When CaO with the sodium chloride structure (stress-free, space group Fm-3m) is calculated with r²SCAN+rVV10 (remark: not checked against measurements), the average Ca–ligand bond length is 2.388 Å, the shortest Ca bond length is 2.388 Å, the ECN of Ca is 6, the max. Ca displacement from ideal site is 0.00 Å and the max. O displacement from ideal site is 0.00 Å. We ran rev-vdW-DF2 on the decomposition of SiHI* into SiH* and I* over Ni/Si-terminated NiSi(010) (lattice constants ordered b < a < c) (remark: this method missed its lab check) and found that its activation energy from the adsorbed reactant is 0.17 eV. We ran B3LYP-D4/C-PCM on the second transition state in the aqueous cleavage of the Al-O bond of [Al(OH)3-OSi(OH)3]⁻ (a cluster model of a silicate of Al) by H2O2 (keeping its O-O bond) (3 further explicit waters, etchant at 1 mol/L, a path on which the metal first binds the new group; at this point: 2 H transfers) and found that its Al–O distance to the leaving group is 1.950 Å and its imaginary frequency magnitude is 332 1/cm. When the coincidence interface of tetragonal MoSi2(110) with N-terminated WC-type TaN(0001) (matched at 4:9 surface cells, rotated by 0.1°, TaN strained by 2.8% and 2.5%) is calculated with RPBE (remark: not checked against measurements; an idealized interface), the work of separation for cleavage within the MoSi2, with its interfacial layer left attached is 3.48 J/m². We ran r²SCAN+rVV10 on the reaction Sr-O + H2O → Sr-OH + H-O of one molecule with one Sr-O bond in a-SrTiO3 (mean value for 3 representative bonds) (remark: barely checked against measurements; a learned potential made the glass; probably about 0.2 eV too low, to judge by coupled cluster on molecules; the search is unsure in glasses with a metal; at some sites the attacked bond doesn't fully break; at some sites a higher saddle may lie on the way) and found that its transition-state energy relative to the gas-phase molecule and pristine glass is 0.09 eV. We ran r²SCAN on an additional H atom in a-Ta4N5 (for 50% equilibrium filling of the most stable site under ideal H2 gas, averaged over the simulated samples) (remark: not checked against measurements; a learned potential made the glass) and found that its log₁₀(P_gas/1 bar) at T = 25 °C is -3.2, its log₁₀(P_gas/1 bar) at T = 100 °C is -1.2 and its log₁₀(P_gas/1 bar) at T = 400 °C is 2.4. We ran PBE0-D3(BJ)//ωB97X-D3(BJ) on the gas-phase reaction Si(CH3)2(N(CH3)2)2 + Si(OH)(OSiH3)3 → Si(OH)(CH3)2(N(CH3)2) + Si(OSiH3)3(N(CH3)2) (second reactant: a molecular model of a lone silanol; surface modeled: silica) (remark: not checked against measurements) and found that its enthalpy change of the reaction at 298 K is -5.0 kJ/mol. When the band of the umbrella of CH3 bonded to C (one mode per cell) at the reacting site after the step O-H* + ZnEt2 → O-ZnEt* + C2H6 on hydroxylated (-111) face of monoclinic-phase HfO2 with singly coordinated OH at 2.3 nm⁻² and bridging OH at 2.3 nm⁻² (computational cell 1.3 nm² in area) is calculated with r²SCAN+rVV10 (remark: such values missed their lab check in r2SCAN+rVV10; the product may have lower forms), the harmonic wavenumber is 1373 1/cm. When H interstitial migration in AlTi (P4/mmm) is calculated with r²SCAN (remark: not checked against measurements; run without spin, though r2SCAN would give the crystal moments), the migration barrier for 3D diffusion without ZPE correction is 0.86 eV and the ZPE-corrected migration barrier for 3D diffusion is 0.87 eV. We ran LAK on D022 Al3Ta (I4/mmm) (geometry optimized at the r²SCAN level) and found that its resistivity–mean free path product for transport along a, constant-λ approximation is 60.5 ×10⁻¹⁶ Ω m², its resistivity–mean free path product for transport along c, constant-λ approximation is 44.5 ×10⁻¹⁶ Ω m² and its ρλ (constant λ, from direction-averaged σ) is 54.1 ×10⁻¹⁶ Ω m². When a lone copper atom on ruthenium (0001) carrying 25% of a monolayer of carbon is calculated with r²SCAN+rVV10 (remark: the added element's arrangement is assumed), the minimum adatom–C distance in the ground-state adsorption geometry is 1.93 Å, the height above the topmost atom of the clean surface at the most stable adsorption site is 0.97 Å, the Bader charge in the ground-state adsorption site is 0.36 e and the Hirshfeld spin moment (absolute value) of the adsorbed atom at its global-minimum adsorption site is 0.01 Bohr magnetons. We ran r²SCAN on a Ga atom (bonded to 4 O; 3.19 Å from the defect) at an O vacancy holding two H (charge 0; as two H on metals; the missing O was bonded to 2 In and 1 Ga; nearest metals Ga at 1.7 Å, In at 2.0 Å, In at 2.4 Å, Ga at 3.3 Å and Zn at 3.8 Å) in low-density a-InGaZnO4 model with ρ = 4.75 g·cm⁻³ (remark: not checked against measurements; a learned potential made the glass; with the core hole its sign may differ) and found that its initial-state Ga 1s core-level shift (CLS) from the mean Ga binding energy in the defect-free film is -0.10 eV and its defect-induced initial-state shift in the Ga 1s binding energy of the same atom is 0.03 eV. We ran r²SCAN on Ni replacing C in 4H-CSi (4H structure, k site of the C sublattice, charge-neutral defect) and found that its d(Ni–Si) for the 2 closest Si atoms is 2.05 Å, its stretching force constant between nickel and each of its 2 nearest silicon atoms is 17.1 eV/Å², its distance from Ni to each of its 3rd to 4th closest Si neighbors is 2.12 Å and its k_stretch(Ni–Si) for the 3rd–4th nearest Si is 11.8 eV/Å². We ran r²SCAN-D4//ωB97X-D3(BJ) on Cl⁺ fragment ion production via e⁻ + HfCl2 → HfCl + Cl⁺ + 2e⁻ in the gas phase (remark: not checked against measurements) and found that its thermochemical threshold Eth(0 K) is 18.43 eV. When a vacancy–O defect pair (v_{N}–O_{N}) in N2OSi2 (Cmc21) (charge -1, spin 1/2, about C1 symmetry, nucleus: Si with 1 O at 1.63 Å and 3 N at 1.71 to 1.73 Å, 5.26 Å from the atom with the most spin) is calculated with r²SCAN on HSE06 geometries (remark: the isotropic part lacks core polarization), the Si-29 contact hyperfine constant is -29.8 MHz and the anisotropic part b of the silicon-29 hyperfine interaction (where A∥ = a + 2b) is -2.11 MHz. We ran B2GP-PLYP-D3(BJ)//ωB97X-D3(BJ) on the gas-phase dissociation ZnEt(NEt2) → Zn(NEt2) + C2H5 (remark: not checked against measurements) and found that its BDE(0 K) is 2.96 eV. When the gas-phase reaction Al(N(CH3)2)2(hfac) → Al(CH3NCH2)(hfac) + HN(CH3)2 (hfac: hexafluoroacetylacetonate) is calculated with ωB97M(2)//PBE0-D3(BJ) (remark: not checked against measurements), the reaction enthalpy ΔrH at T = 298 K is 298.0 kJ/mol. When a free pair of neutral sulfur and scandium atoms (lowest-lying state found, measured from the free-atom dissociation limit) is calculated with scalar-relativistic CCSD(T) (remark: not checked against measurements), the interaction energy ΔE_int at 1 Å is 75.92 eV, the interaction energy ΔE_int at 1.2 Å is 31.54 eV, the interaction energy ΔE_int at 1.3 Å is 20.22 eV, the interaction energy ΔE_int at 1.5 Å is 6.393 eV, the interaction energy ΔE_int at 1.6 Å is 2.257 eV and the interaction energy ΔE_int at 1.8 Å is -2.483 eV. When the reaction Mo(N(CH3)2)4(NH2)* → Mo(N(CH3)2)3(NH2)* + N(CH3)2* on Mo/N-terminated β-Mo2N(001) is calculated with rev-vdW-DF2 (remark: this method puts whole depositions too far uphill), the reaction energy with each species adsorbed separately is -1.02 eV. We ran r²SCAN+rVV10 on a 4-layer stack of H-MoTe2 in AbA BcB AbA BcB stacking (sites labeled bottom to top, uppercase for anions and lowercase for cations) (remark: not checked against measurements) and found that its ΔV (electrostatic potential averaged over atomic sites, layer 2 − layer 1, counted from the bottom) is -41.8 mV, its areal density of electrons transferred upward from layer 1 to layer 2 is 1.44 ×10¹² cm⁻², its ΔV (electrostatic potential averaged over atomic sites, layer 3 − layer 2, counted from the bottom) is 47.7 mV, its areal density of electrons transferred upward from layer 2 to layer 3 is -1.57 ×10¹² cm⁻², its ΔV (electrostatic potential averaged over atomic sites, layer 4 − layer 3, counted from the bottom) is -55.0 mV and its areal density of electrons transferred upward from layer 3 to layer 4 is 1.64 ×10¹² cm⁻². When the gas-phase dissociative ionization e⁻ + GeCl2(thf) → GeCl2⁺ + THF + 2 e⁻ (thf: tetrahydrofuran) is calculated with B2GP-PLYP-D3(BJ)//ωB97X-D3(BJ) (remark: not checked against measurements), the thermochemical threshold Eth(0 K) is 10.95 eV. When the gas-phase dissociative ionization e⁻ + tBu-amd → (CH3)3CNCNC(CH3)3⁺ + CH3 + 2 e⁻ (parent molecule: the neutral radical of the N,N'-di-tert-butylacetamidinato ligand) is calculated with B2GP-PLYP-D3(BJ)//ωB97X-D3(BJ) (remark: not checked against measurements), the thermochemical threshold Eth(0 K) is 8.61 eV. When gaseous MoF4(OH) (name: tetrafluoro(hydroxo)molybdenum) is calculated with CCSD(T)//ωB97X-D3(BJ) (remark: not checked against measurements; a structure keeps a stray imaginary mode), the adiabatic ionization potential is 9.58 eV. We ran rev-vdW-DF2 on the band of the O-H stretch of weakly hydrogen-bonded OH bonded to Si (3 modes per cell) at the reacting site after the step O-H* + HfCl4 → O-HfCl3* + HCl on amorphous SiO2 with 4.1 OH per nm² (1.5 nm² cell) (remark: not checked against measurements; one small patch, and a learned potential made the glass; the product may have lower forms) and found that its out-of-plane IR intensity per cell is 230 km/mol.